Calculated properties

- YScSe2 (space group P-3m1, trigonal), (10-10) slab, 9.9 Å thick: GGA-PBEsol surface formation energy 0.85 J m⁻²
- ZrTa4C5 (space group I4/mmm), (001) surface, 11.2 Å film: GGA-PBEsol surface formation energy 1.94 J m⁻²
- V10Mo (space group C2/m, monoclinic), (100) slab, 10.6 Å thick: GGA-PBEsol surface formation energy 3.00 J m⁻²
- Na2ThAg2Se4 (space group C2/m), (001) surface, 13.9 Å film: r²SCAN surface formation energy 0.20 J m⁻²
- In2Se (space group P63/mmc), (0001) surface, 22.5 Å film: GGA-PBEsol surface formation energy 0.29 J m⁻²
- Hf3NiGe2 (space group Pnma, orthorhombic), (001) slab, 10.2 Å thick: HISS (remark: doubtful: it includes the strain energy of another functional's geometry) surface formation energy 2.04 J m⁻²
- Mn2Pt6Ni (space group Fmmm), (001) surface, 5.8 Å film: HSE (remark: not the ground state; doubtful: it includes the strain energy of another functional's geometry) surface formation energy 1.87 J m⁻²
- Ti2NbCN2 (space group I4mm), (110) surface, 10.7 Å film: rVV10 (remark: doubtful: it includes the strain energy of another functional's geometry) surface formation energy 1.57 J m⁻²
- RuIrPd (space group P3m1, trigonal), (11-20) slab, 6.8 Å thick: LDA (remark: doubtful: it includes the strain energy of another functional's geometry) surface formation energy 3.38 J m⁻²
- InAl2PSb2 (space group P3m1, trigonal), (11-20) slab, 4.3 Å thick: HSE surface formation energy 0.39 J m⁻²
- HfCuGe2 (space group P4/nmm, tetragonal), (100) slab, 9.4 Å thick: PET-OMAD-S (machine-learned potential) surface formation energy 1.78 J m⁻²
- Cu2InSe2S (space group Cc, monoclinic), (010) slab, 11.7 Å thick: r²SCAN surface formation energy 0.53 J m⁻²
- IrRh2Pt (space group P4/mmm, tetragonal), (110) slab, 7.6 Å thick: TM (remark: doubtful: it includes the strain energy of another functional's geometry) surface formation energy 3.08 J m⁻²
- TaAlN2 (space group P3m1), (11-20) surface, 9.3 Å film: HSE (remark: doubtful: it includes the strain energy of another functional's geometry) surface formation energy 0.91 J m⁻²
- α-caesium perrhenate, (001) slab, 7.3 Å thick: r²SCAN surface formation energy 0.14 J m⁻²
- Ca2PtAu (space group P4/mmm, tetragonal), (110) slab, 9.9 Å thick: MACE-MPA-0 (machine-learned potential) surface formation energy 0.60 J m⁻²
- Pd7SnP2 (space group Fmmm, orthorhombic), (110) slab, 7.9 Å thick: AM05 (remark: doubtful: it includes the strain energy of another functional's geometry) surface formation energy 1.32 J m⁻²
- LaCoN3 (space group C2/m), (010) surface, 8.0 Å film: BLYP (remark: doubtful: it includes the strain energy of another functional's geometry) surface formation energy 0.66 J m⁻²
- AlB2N2P (space group I-4m2), (100) surface, 5.9 Å film: GGA-PBEsol (remark: doubtful: the cells may differ in a second way, such as a distortion that only some of them made, so their differences needn't come from the stated change) surface formation energy 1.08 J m⁻²
- MgZn3SSe3 (space group Cm, monoclinic), (010) slab, 10.0 Å thick: r2SCAN+D4 surface formation energy 0.54 J m⁻²
- TiVGe (space group P4/nmm, tetragonal), (100) slab, 10.6 Å thick: r²SCAN surface formation energy 2.54 J m⁻²
- Ba2Pt2In (space group C2/c, monoclinic), (010) slab, 9.3 Å thick: r²SCAN surface formation energy 0.82 J m⁻²
- RaAs2O6 (space group P-31m, trigonal), (10-11) slab, 10.4 Å thick: rMS-RPBEl (remark: doubtful: it includes the strain energy of another functional's geometry) surface formation energy 0.36 J m⁻²
- AgAuS2 (space group C2/m), (010) surface, 5.4 Å film: r2SCAN+SOC (remark: doubtful: it includes the strain energy of another functional's geometry) surface formation energy 1.11 J m⁻²
- double perovskite Ca2FeMoO6, (010) slab, 8.3 Å thick: r²SCAN (remark: doubtful: it includes the strain energy of another functional's geometry) surface formation energy 1.26 J m⁻²
- Zr2Ti2N3 (space group C2/m, monoclinic), (001) slab, 5.1 Å thick: r²SCAN surface formation energy 2.15 J m⁻²
- Sr5SnSe6 (space group C2/m), (010) surface, 19.6 Å film: SevenNet-0 (machine-learned potential) surface formation energy 0.54 J m⁻²
- PdNi7 (space group R-3m, rhombohedral), (11-20) slab, 6.3 Å thick: MEAM (force field) surface formation energy 1.92 J m⁻²
- CsAu2F7 (space group C2/c, monoclinic), (001) slab, 12.6 Å thick: vdW-DF3-opt1 (remark: doubtful: it includes the strain energy of another functional's geometry) surface formation energy 0.16 J m⁻²
- ordered Mg0.2Hg0.8Te (space group R3m, rhombohedral), (010) slab, 9.2 Å thick: optPBE-vdW (remark: doubtful: it includes the strain energy of another functional's geometry) surface formation energy 0.24 J m⁻²
- KCdAs (space group P4/nmm, tetragonal), (100) slab, 6.8 Å thick: optB88-vdW (remark: doubtful: it includes the strain energy of another functional's geometry) surface formation energy 0.59 J m⁻²
- CrPtNi3 (space group C2/m, monoclinic), (100) slab, 6.3 Å thick: GGA-PBEsol surface formation energy 2.38 J m⁻²